Computed values

r²SCAN predicts that an O atom (bonded to 1 In, 1 Ga and 2 Zn; 3.42 Å from the defect) at an O vacancy (charge +2; the missing O was bonded to 2 Ga and 1 Zn; nearest metals Ga at 1.8 Å, Zn at 2.0 Å, Ga at 2.1 Å, Ga at 3.3 Å and Ga at 3.7 Å) in amorphous InGaZnO4 of low density (5.53 g/cm³) (remark: such values missed their lab check; a learned potential made the glass; the sign means little, as η is near 1) has a quadrupole coupling C_Q of ¹⁷O of 2.70 MHz and a field-gradient asymmetry η of 0.97.